Calculated properties

When NaTl-type CdLi [#227] is calculated with r2SCAN meta-GGA, the magnetization M is 0.00 μ_B/atom. When AgPbSr [#187] is calculated with r2SCAN meta-GGA, the magnetization M is 0.00 μ_B/atom. When CaF7Ta [#74] is calculated with HSE06 hybrid DFT, the magnetization M is 0.00 μ_B/atom. When KYW2O8 [C2/c] is calculated with r2SCAN meta-GGA, the magnetization M is 0.00 μ_B/atom.